Simulation summary

crystal & case & method & remark & ⁶⁷Zn quadrupole coupling constant (C_Q) [MHz] \\
\hline
a-Ga-Zn-O (cation ratio Ga:Zn = 1:5) & Zn atom (bonded to 4 O; 2.43 Å from the defect) at interstitial H (charge -1; as a hydroxyl; nearest metals Zn at 2.2 Å, Zn at 2.4 Å, Zn at 2.4 Å, Zn at 2.4 Å and Zn at 2.8 Å) & LAK on r²SCAN geometries & such values missed their lab check; a learned potential made the glass; it may ionize in a larger cell; metals trap two of the electrons, and in HSE06 such forms are almost never as stable as charge +1; includes a lasting rearrangement of the glass & -17.7 \\
a-In-Zn-O (cation ratio In:Zn = 1:2) & Zn atom (bonded to 4 O; 2.50 Å from the defect) at an O vacancy (charge +2; the missing O was bonded to 2 In and 2 Zn; nearest metals In at 2.4 Å, In at 2.4 Å, Zn at 2.5 Å, Zn at 2.5 Å and Zn at 2.8 Å) & LAK on r²SCAN geometries & such values missed their lab check; a learned potential made the glass; includes a lasting rearrangement of the glass & -34.2 \\